Simulation summary

## Lu2Ge2O5 in P-3m1
HSE06 results
calculated E_g^dir: 1.571 eV
median optical transition energy: 6.103 eV

## trigonal Ba2CaS3 in No. 164
r²SCAN0 results
calculated E_g^dir: 4.346 eV

## orthorhombic NaTaO3 in No. 62, under 3 GPa pressure
PBEsol0 results
calculated E_g^dir: 4.542 eV
measured: NaTaO3 (perovskite, Pnma) at ambient pressure: band gap = 4.0 eV (powder, solid-state synthesis at 850 °C)

## PbCd2SSe2 in P3m1, on the lattice of PbGe2SSe2
r²SCANh results
calculated E_g^dir: 1.857 eV

## Bi2Te3, nanosheet
PBE0@PBE results
calculated E_g^dir: 2.171 eV

## hexagonal KZnAs in No. 194, with the lattice vectors of RbZnAs
TASK results
calculated E_g^dir: 1.411 eV

## SbOBr3 in C2/m
TASK results
calculated E_g^dir: 1.196 eV

## fergusonite LuNbO4 in C2/c, +2% uniaxial strain along [010], other dimensions held
HSE06 results
calculated E_g^dir: 5.411 eV
orientationally averaged effective hole mass (harmonic average): 1.684 m₀
strain-induced change in total energy: 3.362 meV atom⁻¹
uniaxial stress (tension positive): 4.392 GPa